Calculated properties

PbNbS₂ in P6₃/mmc, crystal structure from r2SCAN / LAK + Boltzmann transport with a constant mean free path (remark: not checked against measurements) / orbital contribution to the transverse MR ratio (3-axis avg., B·λ = 100 T·nm): 1.1 % / orbital contribution to the transverse MR ratio (3-axis avg., B·λ = 1000 T·nm): 18 % / orbital contribution to the longitudinal magnetoresistance at Bλ = 100 T nm, averaged over x, y and z: 0.53 % / orbital contribution to the longitudinal magnetoresistance at Bλ = 1000 T nm, averaged over x, y and z: 4.9 %
gaseous HfCp(OH)3⁻, doublet, anion of: (cyclopentadienyl)trihydroxohafnium / ωB97X-D3(BJ) (remark: the ion is at best metastable) / min. Hirshfeld spin pop. per OH ligand: 0.02 / highest hydroxo-ligand spin population (Hirshfeld): 0.03